First-principles data

crystal, symmetry, case, functional, largest persistent on-site moment along one axis in the paramagnetic DMFT solution [μ_B], largest equal-time local moment along one axis in DMFT [μ_B]
barium ruthenium oxide BaRu2O6, P-31m, "j: 0.9, double counting: following, kelvin: 600", "r2SCAN+DMFT at 600 K with J = 0.9 eV, paramagnetic", 2.39, 2.71